| Compound | Case | Functional | Remark | Result |
|---|---|---|---|---|
| amorphous Al2O3 on β-Ga2O3(-201) | O atom (bonded to 3 Ga at 1.83 to 1.95 Å; 2.9 Å from the defect's centre; 3.5 Å into the β-Ga2O3 from the interface) at an O vacancy with added H (charge +1; 1.0 Å into the β-Ga2O3 from the interface) in a stack | r²SCAN ΔSCF on HSE06 geometries | atoms' shifts narrowly missed their lab check; one small model of the interface; the glass has partly ordered | ΔBE (O 1s, same atom, with defect minus without) 0.37 eV |
| (001)-oriented monoclinic HfO₂ on amorphous SiO₂ | O atom (bonded to 1 Si at 1.66 Å and 2 Hf at 2.16 to 2.35 Å; 3.1 Å from the defect's centre; 0.4 Å into the monoclinic HfO2 from the interface) at an O vacancy (charge +2; 1.8 Å into the monoclinic HfO2 from the interface) in a stack | PBEsol ΔSCF on HSE06 geometries | atoms' shifts narrowly missed their lab check; one small model of the interface; atoms move off their sites | EB(O 1s) − mean EB(O 1s, interior of defect-free monoclinic HfO₂) 1.40 eV; initial-state component of the O 1s CLS vs. the mean line in the interior of pristine m-HfO₂ 0.85 eV; final-state relaxation contribution to the O 1s BE shift relative to the average for atoms inside pristine monoclinic HfO₂ 0.55 eV |